Calculated properties

| crystal | case | functional | remark | result |
|---|---|---|---|---|
| aqueous cleavage of the Si-O bond of SiF3-OSO2OH (a cluster model of SiO2 in sulfuric acid) by HF with H3O⁺ | reactants plus 3 explicit H2O, preformed etchant complex conc. 1 M, associative mechanism | LC-ωPBE-D3(BJ)/SMD//B3LYP-D4 | this method missed its lab check | Gibbs energy of the intermediate relative to the separated reactants (adduct, 25 °C) -32.6 kJ/mol |
| aqueous cleavage of the Ge-O bond of GeH(GeH3)2-OH (a cluster model of germanium) by F⁻ | 3 additional explicit water molecules, 1 M etchant, associative mechanism | ωB97M-V/C-PCM//B3LYP-D4 | this method missed its lab check | Gibbs energy of the intermediate relative to the separated reactants (adduct, 25 °C) 35.8 kJ/mol; Gibbs energy of the second transition state relative to the separated reactants (Ge-O breaks and 2 H transfers, 25 °C) 80.7 kJ/mol; Gibbs energy of the product complex relative to the separated reactants (25 °C) 75.5 kJ/mol |
| oxidation of the Ge–Si linkage in the SiGe model compound Ge(GeH3)(SiH3)(OH)–SiH3 with AcOOH in H2O | 3 additional explicit water molecules, 1 M etchant, stepwise oxidation | r2SCAN-D4/SMD//B3LYP-D4 | this method missed its lab check | Gibbs energy of the intermediate relative to the separated reactants (with the bond whole, 25 °C) 46.0 kJ/mol; Gibbs energy of the second transition state relative to the separated reactants (Ge-O forms, Ge-Si breaks and O-O breaks, 25 °C) 34.3 kJ/mol |